bond scission in adsorbed CHCHCHCHCH yielding CHCHCHCCH* + H* on the Ni/Si termination of NiSi(010) (Miller indices for b < a < c)
functional: harmonic transition-state theory on RPBE//rev-vdW-DF2
remark: the surface itself rearranges
log10 of the forward rate constant in s⁻¹ (200 °C): 2.4
log10 of the forward rate constant in s⁻¹ (300 °C): 4.4
log10 of the forward rate constant in s⁻¹ (400 °C): 5.9

bare α-Al2O3(0001), etch step *AlF + HF(g) → *AlF-F + H (on 1 O) (HF splitting its H-F bond; once the site has reacted with 1 HF), 1.37 nm² cell
functional: r2SCAN+rVV10
Bader charge of the reacting O atom at the transition state: -1.62 e
Bader charge of the reacting Al atom at the transition state: 2.61 e
Bader charge of the reacting F atom at the transition state: -0.83 e
Bader charge of the reacting H atom at the transition state: 0.68 e